Crystal, Case, Functional, Remark, log₁₀ of the uptake-rate ratio of oxidized TiN to SiOCH at 250 °C, log₁₀ of the uptake-rate ratio of oxidized TiN to SiOCH at 350 °C
"TiN(111), with a full layer of O in the places of the next N, and H on one O in three versus methylated amorphous SiO2 (a model of SiOCH), with 2.8 Si-CH3 and 1.4 OH per nm²", "initial uptake of bis(ethylcyclopentadienyl)ruthenium after the inhibitor bis(dimethylamino)dimethylsilane (100 Pa; a layer with a one-molecule gap in each cell wherever it stays, which leaves SiOCH with none), precursor at 10 Pa", transition-state theory on rev-vdW-DF2//r2SCAN+rVV10 (no better than guessing on published processes), "this method missed its lab check on sticking probabilities; first steps on ideal surfaces, not a film's selectivity; one patch of a glass that a learned potential made; the slab may have a lower form; this approach missed its lab check on selectivity; uptake on SiOCH may be too high; uptake on oxidised TiN is rough", 2.3, 1.3